Computed values

Crystal	Space group	System	Method	Remark	Result
clean (-111)-oriented monoclinic ZrO2 surface	-	surface Zr atom (bonded to 6 O, and to N of the adsorbate; 1.4 Å below the adsorbate-free surface's top heavy atom; one of 2 alike) beside intact adsorbed N2H4, areal coverage of 0.75 per square nanometer	r2SCAN ΔSCF on r2SCAN+rVV10 geometries	its lab check passed, but had no case like this; its calibration, in a metal, may not carry over; less sure for a transition metal in a compound	Zr 3d5/2 core-level binding energy (CLBE, from the surface's pre-adsorption vacuum level, aligned to one measured peak) 186.75 eV
a-In–Ga–Zn–O with cation ratio In:Ga:Zn = 1:4:1	-	O atom (bonded to 2 Ga and 1 Zn; 3.47 Å from the defect) at an O vacancy holding one H (charge +1; as H on metal; the missing O was bonded to 1 In, 1 Ga and 1 Zn; nearest metals Ga at 1.9 Å, In at 2.1 Å, Zn at 2.2 Å, Ga at 3.5 Å and Zn at 3.6 Å)	DFT-r2SCAN	such values missed their lab check; a learned potential made the glass	¹⁷O C_Q 5.05 MHz; η_Q 0.35
bare Ge(111)-(2×2) surface with adatoms	-	neutral Se atom on Ge's site, A = 1.66 nm² per surface cell	HSE06-D3(BJ)//r2SCAN+rVV10	r2SCAN+rVV10 missed its lab check; the dopant has lost some of that site's bonds	energy change on moving the atom from the sixth atomic layer into an adatom's place, negative if favourable -2.06 eV; ΔE_seg(L6→L2), negative for favourable segregation -1.74 eV
ligand redistribution ZrCl4(g) + In(CH3)3(g) → Zr(CH3)Cl3(g) + In(CH3)2Cl(g)	-	-	CCSD(T)//ωB97X-D3(BJ)	not checked against measurements	reaction enthalpy ΔH_r (298 K) 27.1 kJ/mol
cubic Ru	Fm-3m	(100) biaxial tension, equal in-plane strains, zero out-of-plane normal stress	DFT-r2SCAN	run without spin, though a magnetic state lies lower at the highest stress; past the first instability in r2SCAN	true stress averaged over the two in-plane directions at ε_biax = 13% 31.8 GPa; true stress averaged over the two in-plane directions at ε_biax = 14% -9.78 GPa
alpha-Al2O3	R-3c	Ca dopant on an Al site, charge +2, spin 3/2, about C3 symmetry, nucleus: Al with 6 O at 1.80 to 2.04 Å, 2.0 Å from the atom with the most spin, mean of 3 alike	DFT-HSE06	the ground state is unsure	aluminum-27 nuclear quadrupole coupling eQV_zz/h 5.35 MHz; quadrupolar asymmetry parameter η_Q 0.27; local spin population from Voronoi analysis -0.007 electrons; local s-channel spin population (PAW-sphere projection) -0.002 electrons; p-orbital spin population in the atom's PAW sphere -0.003 electrons; d-orbital spin population in the atom's PAW sphere -0.002 electrons
In-Zn-O in the amorphous phase (In:Zn at. ratio 1:2)	-	O atom (bonded to 1 In and 3 Zn at 1.93 to 2.20 Å), pristine, quenched model 7	LAK on r2SCAN geometries	such values missed their lab check; a learned potential made the glass	¹⁷O C_Q 1.07 MHz
Cl at a subsurface interstitial site of Al-terminated Al3Ti(110)	-	1.4 chlorine atoms per nm², in the most stable of the sites lying 2.15 to 5 Å under the surface	rev-vdW-DF2	this method missed its lab check on pure metals; metastable, as a structure with a displaced host atom lies over 1 eV lower	solution energy E_sol of Cl relative to HCl(g) − ½ H2(g) (E_sol < 0 exothermic) 4.00 eV; energy with respect to surface-adsorbed Cl 5.36 eV
amorphous form of Ga2O3	-	O atom (bonded to 3 Ga; 2.73 Å from the defect) at an O vacancy (charge 0; the missing O was bonded to 3 Ga; nearest metals Ga at 1.6 Å, Ga at 1.6 Å, Ga at 2.7 Å, Ga at 3.1 Å and Ga at 3.6 Å)	HSE06 on r2SCAN geometries	such values missed their lab check; a learned potential made the glass	¹⁷O C_Q 6.37 MHz
α-quartz SiO2	P3221	C on O's site next to a vacancy of O, net spin 1 μB at charge -1 and 0 μB at charge -2	DD-r2SCAN	such values missed their lab check	photoluminescence linewidth at 0 K for recombination of a valence-band hole with the defect in charge state -2 0.75 eV
Si(100)-(2×1), with one OH and one H on each dimer, and every OH on the same side of the row	-	C atom (in a molecule with no bond to the surface; bonded to 2 H and 2 C; one of 4 alike) of intact adsorbed HexSH, coverage 0.85 per nm²	r2SCAN+rVV10	the surface is metastable, as it has a lower form	d(C–H) 1.10 Å; length of the shortest carbon–carbon bond 1.52 Å; longest C-C bond distance 1.53 Å; height along the surface normal, measured from the adsorbate-free slab's topmost heavy atom 2.5 Å
In-Zn-O in the amorphous phase (In:Zn at. ratio 1:1)	-	O atom (neighbours Zn at 1.92 Å (which has 4 O), In at 2.16 Å (6 O), In at 2.26 Å (5 O), In at 2.28 Å (6 O)), pristine, quenched model 7	DFT-r2SCAN	not checked against measurements; a learned potential made the glass	ΔE_B(O 1s, initial state) with respect to the pristine-film O average -0.09 eV